compound	case	functional	remark	electric quadrupole interaction constant C_Q(⁶⁷Zn) [MHz]
amorphous Ga-Zn oxide (Ga:Zn = 1:1)	Zn atom (bonded to 4 O; 3.76 Å from the defect) at an O vacancy (charge +2; the missing O was bonded to 2 Ga and 1 Zn; nearest metals Ga at 2.7 Å, Ga at 3.2 Å, Ga at 3.3 Å, Zn at 3.4 Å and Ga at 3.5 Å)	LAK on r²SCAN geometries	such values missed their lab check; a learned potential made the glass; includes a lasting rearrangement of the glass	17.6